Computed values

formula & space group & case & method & highest single-atom vibrational wavenumber with all other atoms frozen [cm⁻¹] \\
\hline
wurtzite AlN & P63mc & C on N's site next to O on N's site, charge 0, Cs symmetry, atom: the defect's C, with 4 Al as neighbours & PBEsol at r2SCAN's lattice & 772 \\